Calculated properties

When the (101) surface of TaSn2 (space group I4/mcm) (6.5 Å film) is calculated with r2SCAN+SOC (remark: doubtful: the cells may differ in a second way, such as a distortion that only some of them made, so their differences needn't come from the stated change), the N(E) within ~0.2 eV of E$_{F}$ is 0.623 states/eV per atom.

When the (110) surface of MoCu$_{4}$ (space group No. 139) (7.2 Å thick) is calculated with HISS, the N(E) within ~0.2 eV of E$_{F}$ is 0.445 states/eV per atom.

When the (100) surface of ScNiSn (space group No. 62) (6.6 Å thick) is calculated with HSE06, the N(E) within ~0.2 eV of E$_{F}$ is 0.383 states/eV per atom.

When a sheet of Zr$_{2}$NbTe$_{6}$ (space group No. 12) (1L) is calculated with HSE06+D3(BJ), the N(E) within ~0.2 eV of E$_{F}$ is 0.372 states/eV per atom.

We ran r2SCAN on the (001) surface of MoRu6Al5 (space group Immm) (6.3 Å film) and found that its N(E) within ~0.2 eV of E$_{F}$ is 0.678 states/eV per atom.

When the (010) surface of In3Se2S2 (space group C2/m) (3.9 Å film) is calculated with TASK, the N(E) within ~0.2 eV of E$_{F}$ is 0.698 states/eV per atom.

We ran HLE17 on a sheet of ZrPt$_{2}$Se$_{4}$Te$_{2}$ (space group No. 8) (number of layers: 2) and found that its N(E) within ~0.2 eV of E$_{F}$ is 0.171 states/eV per atom.

We ran SCAN+rVV10 on the (311) surface of Ni$_{3}$Si (space group No. 221) (7.3 Å thick) and found that its N(E) within ~0.2 eV of E$_{F}$ is 0.881 states/eV per atom.

We ran PBEsol on the (110) surface of Y$_{4}$AgAl$_{3}$ (space group No. 123) (5.0 Å thick) and found that its N(E) within ~0.2 eV of E$_{F}$ is 0.984 states/eV per atom.

When the (100) surface of PtTe$_{5}$ (space group No. 10) (15.3 Å thick) is calculated with r2SCAN (remark: doubtful), the N(E) within ~0.2 eV of E$_{F}$ is 0.472 states/eV per atom.

We ran LDA on the (10$\bar{1}$0) surface of AuCuSn$_{2}$ (space group No. 164) (11.0 Å thick) and found that its N(E) within ~0.2 eV of E$_{F}$ is 0.461 states/eV per atom.

When the (101) surface of Nb$_{4}$WSi$_{3}$ (space group No. 140) (9.0 Å thick) is calculated with HISS, the N(E) within ~0.2 eV of E$_{F}$ is 0.322 states/eV per atom.

We ran r2SCAN+SOC on the (010) surface of PtPdIn (space group No. 12) (4.1 Å thick) (remark: doubtful) and found that its N(E) within ~0.2 eV of E$_{F}$ is 0.676 states/eV per atom.

When Sr$_{2}$Pd$_{2}$Ag (space group No. 127) is calculated with r2SCAN (remark: doubtful), the N(E) within ~0.2 eV of E$_{F}$ is 0.473 states/eV per atom.

When the (10$\bar{1}$0) surface of Nb$_{6}$CN$_{2}$ (space group No. 162) (9.2 Å thick) is calculated with vdW-DF3-opt2, the N(E) within ~0.2 eV of E$_{F}$ is 0.696 states/eV per atom.

When a (001)-oriented surface of V2TiMoO8 (space group Immm) (9.8 Å thick film) is calculated with LDA, the N(E) within ~0.2 eV of E$_{F}$ is 0.523 states/eV per atom, the spin polarization near the Fermi level is 28.27 % and the maximum local spin moment is 1.397 μ_B.

When a (110) film of RhPt$_{2}$Al$_{3}$ (~8 Å thick, outermost Al replaced by Ru) is calculated with HSE06, the N(E) within ~0.2 eV of E$_{F}$ is 0.394 states/eV per atom, the spin polarization near the Fermi level is -10.08 % and the maximum local spin moment is 2.185 μ_B.

We ran PBEsol on the (10$\bar{1}$1) surface of Ni$_{2}$AuSn$_{4}$ (space group No. 166) (3.6 Å thick) (remark: doubtful) and found that its N(E) within ~0.2 eV of E$_{F}$ is 0.824 states/eV per atom.

We ran r2SCAN on the (101) surface of Sc$_{2}$HfIn$_{3}$ (space group No. 123) (9.2 Å thick) and found that its N(E) within ~0.2 eV of E$_{F}$ is 0.868 states/eV per atom.

When Sr$_{4}$YTe$_{5}$ (space group No. 87) is calculated with r2SCAN, the N(E) within ~0.2 eV of E$_{F}$ is 0.297 states/eV per atom.

We ran LDA on UIr2Ge2 (space group P4/nmm) (remark: not the ground state) and found that its N(E) within ~0.2 eV of E$_{F}$ is 1.810 states/eV per atom, its spin polarization near the Fermi level is 68.60 % and its maximum local spin moment is 1.180 μ_B.

When the (010) surface of HfAu$_{5}$ (space group No. 65) (18.1 Å thick) is calculated with vdW-DF-C09, the N(E) within ~0.2 eV of E$_{F}$ is 0.487 states/eV per atom.

When the (110) surface of Y$_{2}$CuGa (space group No. 225) (7.4 Å thick) is calculated with LDA, the N(E) within ~0.2 eV of E$_{F}$ is 0.773 states/eV per atom.

When ZnIr$_{2}$Sn$_{2}$ (space group No. 164) is calculated with SOGGA, the N(E) within ~0.2 eV of E$_{F}$ is 0.408 states/eV per atom.